Calculated properties

amorphous GaZnO_x (Ga/Zn = 1/5), Zn atom (bonded to 4 O; 3.96 Å from the defect) at an O vacancy holding one H (charge +1; as H on metal; the missing O was bonded to 1 Ga and 2 Zn; nearest metals Zn at 1.7 Å, Zn at 1.9 Å, Ga at 2.4 Å, Zn at 2.8 Å and Zn at 2.8 Å) by r²SCAN (remark: not checked against measurements; a learned potential made the glass; without the cell's charged background, about 0.2 eV higher per unit of positive charge; with the core hole its sign may differ) → initial-state Zn 1s binding-energy shift (relative to its element's mean in the defect-free film) 0.66 eV, initial-state Zn 1s binding-energy shift (relative to the same atom without the defect) 0.22 eV